Computed values

formula, space group, method, largest spin moment on one atom [μB]
trigonal MgCoAsCl, P3m1, hybrid DFT (HSE06), 1.878